First-principles data

formula & case & theory & remark & isotropic ¹⁷O hyperfine coupling [MHz] & principal ¹⁷O hyperfine value (smallest in size) [MHz] & principal ¹⁷O hyperfine value (middle in size) [MHz] & principal ¹⁷O hyperfine value (largest in size) [MHz] \\
\hline
amorphous InGaZnO$_4$ cooled from the melt at 270 K/ps & O atom (neighbours Ga at 1.92 Å (which has 6 O), In at 2.05 Å (5 O), Zn at 2.10 Å (5 O), In at 2.34 Å (5 O); 3.54 Å from the defect) at an O vacancy (charge +1; the missing O was bonded to 3 In and 1 Ga; nearest metals In at 2.1 Å, In at 2.3 Å, Ga at 2.7 Å, In at 2.8 Å and In at 3.6 Å) & r2SCAN meta-GGA & not checked against measurements; a learned potential made the glass; it may ionize in a larger cell; this form is never the stable one in HSE06 & -46.6 & -38.7 & -38.9 & -62.1 \\